a single Mo adatom on Cu(111) with a quarter monolayer of S
functional: RPBE
remark: the same calculation in r2SCAN+rVV10 missed its lab check on metal adatoms; the added element's arrangement is assumed
energy of adsorption from the free atom (negative for stable adsorption): -4.882 eV

single Cu adatom on Ru(0001) with Ge in a quarter of its top layer
functional: PBEsol
remark: the same calculation in r2SCAN+rVV10 missed its lab check on metal adatoms; the added element's arrangement is assumed
energy of adsorption from the free atom (negative for stable adsorption): -3.322 eV